Simulation summary

crystal  symmetry  case  method  remark  result
MnCu14Sn  P4/mmm  -  optB88-vdW  -  net moment 0.26 μB/atom
tetragonal Co2O5Y2  P4_2/m, #84  -  optB88-vdW  -  density of states within about 0.4 eV of the Fermi level 0.507 states/eV per atom; spin polarisation near the Fermi level -84.34 %; largest spin moment on one atom 0.937 μB
monoclinic Rb2SbScSe4  P2/m, #10  -  PBEsol  -  energy of formation -1.14 eV/atom
monoclinic HgMg4PbSe4Te2  Cm, #8  -  PBEsol  -  mean electron mass 0.21 m_e
hexagonal Ag3Al2Sr  P6/mmm, #191  ε = +3% along [0001], all other strain components zero  PBEsol  -  density of states within about 0.2 eV of the Fermi level 0.461 states/eV per atom; uniaxial stress, positive in tension 3.906 GPa
tetragonal InO4Sn  I-4m2, #119  -  PBEsol  -  volume 14.5 Å³/atom
rhombohedral Al2HfN4V  R3m, #160  lattice fixed to that of Cr2HfVN4  PBEsol+DMFT  -  largest lasting moment of a d shell in the paramagnet 0.551 μB; largest instantaneous moment of a d shell 1.838 μB; mass enhancement of the quasiparticles 1.636
tetragonal KLiO4W  I-4, #82  -  PBEsol  doubtful  hole mass (harmonic mean over directions) 5.528 m_e
rhombohedral GaGe3Ru4  R3, #146  -  TM  -  theoretical band gap 0.00 eV
rhombohedral Co2NiSi2  R3m, #160  -  HSE06  -  density of states within about 0.2 eV of the Fermi level 0.338 states/eV per atom
S  Cmcm  at 1.5 GPa  HSE06+D3  -  longest distance from S to its first shell of neighbours 1.859 Å; change in volume -12.10 %
orthorhombic Cr2N4TiV  Pmm2, #25  under 3 GPa  r2SCAN  doubtful  density of states within about 0.2 eV of the Fermi level 0.274 states/eV per atom; spin polarisation near the Fermi level -78.14 %; largest spin moment on one atom 2.537 μB